Calculated properties

r2SCAN on HSE06 geometries run on diamond (carbon), substitutional Cl impurity, charge 0, spin 3/2, about C2v symmetry, nucleus: C with 4 C at 1.52 to 1.55 Å, 4.58 Å from the atom with the most spin, mean of 2 alike (remark: the ground state is unsure; in a test radical the isotropic part was over 25% off the all-electron value) finished: ¹³C isotropic hyperfine parameter a_iso = 11.7 MHz, b(¹³C) (where A∥ = a + 2b) = 0.95 MHz
r2SCAN ΔSCF on r2SCAN+rVV10 geometries run on InGaZnO4 (amorphous, bare surface), F atom (in ClF2; bonded to Cl, and to In of the surface) of reacted ClF3 (split into ClF2 (on In and O) and F (on Zn)), θ = 0.86 nm⁻² (remark: not checked against measurements; one small patch, and a learned potential made the glass; other products may be lower; less sure, as electrons probably drifted into a level that the hole pulls down) finished: F 1s CLS w.r.t. site-averaged Cl-bound F in ClF3(g) = -2.24 eV, final-state (screening) part of the F 1s shift (relative to F bonded to Cl in gaseous ClF3, the mean over its unlike such atoms) = -1.84 eV